Simulation summary

MnCo2Al [P4/mmm]
functional: HSE06
D(E) averaged from about 0.4 eV below to about 0.4 eV above E_F: 0.537 states/eV per atom
spin polarisation of the electronic states near the Fermi level: -31.17 %
largest atomic spin magnetic moment: 3.519 μB

MnN2Cl2 [C2/m], neutral Cl_N, 35 atoms/cell
functional: PBEsol+DMFT
remark: not the ground state
highest long-lived on-site d-electron moment in the paramagnetic (PM) phase: 4.871 μB
largest equal-time local magnetic moment of any d shell: 4.883 μB

InGa7N8 [Pm], Al substituting for Ga (site 2 of 7), 1 in 14
functional: r²SCAN+rVV10
substitutional energy: -1.87 eV

TiSnSe2Te2 [P2/m], two-dimensional crystal, layer count 1
functional: rVV10
remark: doubtful
D(E) averaged from about 0.2 eV below to about 0.2 eV above E_F: 0.540 states/eV per atom

KO2Cl [Cmcm], P_O, 12.5% P-doped
functional: TASK
total spin moment per cell: 1 μB
largest atomic spin magnetic moment: 0.378 μB

Hf4NiGe4 [C2/m], vanadium replacing hafnium (14-fold site), sublattice concentration 1/12
functional: r2SCAN
length of lattice vector a: 9.813 Å
unit-cell edge length b: 3.745 Å
lattice parameter c: 8.816 Å
average distance from the dopant site to its 14 nearest neighbors: 3.007 Å
volumetric strain based on volume per atom: -1.339 %

GeSn2C3 [P1]
functional: PBEsol
cell volume per atom: 17.5 Å³/atom

Ti10CuSb5 [C2], neutral Cu_Ti (6-fold site), 32 atoms/cell
functional: PBEsol
D(E) averaged from about 0.4 eV below to about 0.4 eV above E_F: 0.968 states/eV per atom

ScCoGa3 [Pm-3m], Li_Ga (14-fold site), sublattice concentration 1/18
functional: HISS
D(E) averaged from about 0.4 eV below to about 0.4 eV above E_F: 0.281 states/eV per atom

NbPd6Cu [P4/mmm], neutral Pd_Cu, 32 atoms/cell
functional: r2SCAN
avg. 1NN radial relaxation around the defect (+ outward, − inward): 0.023 Å
largest displacement magnitude among host-lattice atoms: 0.027 Å

Rb5CuBiSb [R3m]
functional: PBEsol
bulk modulus: 14 GPa

FeCuO3 [R-3], (0001) surface, 13.6 Å film
functional: r²SCAN+rVV10
remark: not the ground state
largest atomic spin magnetic moment: 1.982 μB